formula, symmetry, functional, net spin moment [μB/atom]
Al₄CuTi, P4/nmm, r2SCAN, 0.00
elemental lead, Fm3̄m, PBE, 0.00
InZnCdCu₃, Pmma, r2SCAN, 0.00
Sr₈CN₂Te₇, R3̄m, r2SCAN+rVV10, 0.00